Computed values

Mg12S10TeSe (C2)
functional: HSE
Mg6S5Se–Mg6S5Te mixing energy (C222 endmembers as reference): 1.018 meV per atom